First-principles data

HSE gives tetragonal CrGeO4 (110) (I41md, No. 109) (6.6 Å thick) (remark: doubtful: the run may have ended in a false, metastable or unconverged electronic or spin state) a calculated band gap of 0.00 eV.
r²SCAN predicts that gold on the palladium site (Au_Pd) in tetragonal SrCa2Pd2 (P4/mbm, No. 127) (site fraction 1/12) has a density of states within about 0.4 eV of the Fermi level of 0.423 states/eV per atom.